RbAgVTe3 in P2_1/m, No. 11 by r²SCAN+rVV10 => field gradient Vzz (V) 3.50 ×10²¹ V/m², field gradient's asymmetry (V) 0.04, quadrupole coupling size (V) 4.40 MHz, highest NQR line (V) 0.943 MHz
Ba5Sn2Te2 in Cmce, No. 64 by r²SCAN+rVV10 => field gradient Vzz (Sn) 20.9 ×10²¹ V/m², field gradient's asymmetry (Sn) 0.13, field gradient Vzz (Te) 0.68 ×10²¹ V/m², field gradient's asymmetry (Te) 0.65